DFT results

| Formula | Case | Theory | Remark | Rh 3d5/2 core-level binding energy (CLBE, Fermi-level reference, aligned to one measured peak) [eV] | E_B(Rh 3d5/2) − E_B(substrate Rh 3d5/2) [eV] |
|---|---|---|---|---|---|
| adsorbate-free Rh (111) facet | surface Rh atom (bonded to 9 Rh, and to N of the adsorbate; 0.1 Å above the adsorbate-free surface's top heavy atom; one of 4 alike) beside reacted Sn(NMe2)4 (split into C6H18N3Sn (on Rh) and C2H6N (on Rh)), coverage 1.01 × 10¹⁴ cm⁻² | RPBE ΔSCF on r2SCAN+rVV10 geometries | its lab check passed, but had no case like this; other products may be lower | 307.06 | -0.16 |